When unstrained SnWO4 (β, P213) is measured, the band gap is 2.7 eV (approximate). SnWO4 (Pnna) (+2.4% equibiaxial strain in (010)) was studied in HSE06@PBE, where its calculated Eg^dir equals 2.666 eV.
Ga4N3P (Imm2) was studied in rSCAN (remark: doubtful: it includes the strain energy of another functional's geometry), where its enthalpy of formation equals -0.13 eV per atom.
KAgI2 (potassium diiodoargentate) (P-3m1) was studied in DFT-LDA, where its harmonic average of the effective mass of holes over crystal directions equals 0.709 m0.
Within PET-OMat-S (machine-learned potential), half-Heusler CoZrAs is found to have an incompressibility of 133 GPa.
Within DFT (PBEsol), BaMnPbBi (Imm2) (+3.6% uniaxial strain along [001]) is found to have a net spin moment of 0.01 μ_B/atom.
ZrNiSi2 (Pmn21) (-0.8% biaxial strain in the (001) plane) was studied in MACE-MPA-0 (machine-learned potential), where its average volume per atom equals 14.2 Å3/atom.
ZnHgSeTe (P3m1) (-1.5% equibiaxial strain in (11-20)) was studied in DFT (PBEsol), where its strain along the (11-20) plane normal equals 1.560 %.
VTaTi2Si4 (Pmm2) was studied in DFT (PBE), where its enthalpy of formation equals -0.39 eV per atom.